free-standing (-111) slab of monoclinic (P21/c) HfO2 with 6 cation layers, bare, doped with 2 La for Hf and 1 O vacancy per 44 Å² cell, dopants in the middle layers by r²SCAN+rVV10 (remark: not checked against measurements) -> average ECN of La 6.6, mean lanthanum bond length ⟨d⟩ 2.402 angstrom, mean net atomic charge of La from Bader analysis 2.12 e, closest La···La contact distance 3.61 angstrom, min. V_O–La spacing 1.61 angstrom, average change in the vectors between bonded atoms far from any dopant 0.06 angstrom
free-standing (-111) slab of monoclinic (P21/c) Hf0.5Zr0.5O2 with 6 cation layers, Hf and Zr in alternate planes, bare, doped with 2 La for Hf and 1 O vacancy per 44 Å² cell, dopants in the second cation layer by r²SCAN+rVV10 (remark: not checked against measurements; includes a move of the O vacancy to the surface) -> average ECN of La 7.15, mean lanthanum bond length ⟨d⟩ 2.403 angstrom, mean net atomic charge of La from Bader analysis 2.13 e, closest La···La contact distance 3.63 angstrom, min. V_O–La spacing 4.65 angstrom, average change in the vectors between bonded atoms far from any dopant 0.04 angstrom